Mo3Ag2O10 (C2/m)
functional: r²SCAN
crystal density: 4.76 g cm⁻³

BiTaP4O14 (P21/c)
functional: r²SCAN
crystal density: 3.99 g cm⁻³

RuBi2Ba3O9 (P-3c1)
functional: r²SCAN
crystal density: 7.58 g cm⁻³

AuPd2ZnO6 (Cmmm)
functional: r²SCAN
crystal density: 8.31 g cm⁻³

Ru2YBC (Cmcm)
functional: r²SCAN
crystal density: 7.84 g cm⁻³

Ag2BiF6 (C2/m)
functional: r²SCAN
remark: elastically unstable
crystal density: 5.99 g cm⁻³

Ge3TeSe2 (Cmc21)
functional: r²SCAN+rVV10
remark: elastically unstable
crystal density: 4.54 g cm⁻³

Al6Au2Ba2Si3 (I4mm)
functional: r²SCAN
crystal density: 5.63 g cm⁻³

Mg2BaGe (P4/nmm)
functional: r²SCAN
remark: elastically unstable
crystal density: 3.75 g cm⁻³

VLa3SrO8 (Cmcm)
functional: r²SCAN
crystal density: 5.38 g cm⁻³

FeSbF4 (C2/m)
functional: r²SCAN+U
crystal density: 4.14 g cm⁻³

full-Heusler SnFeRh2 (Fm-3m)
functional: r²SCAN
remark: elastically unstable
crystal density: 10.5 g cm⁻³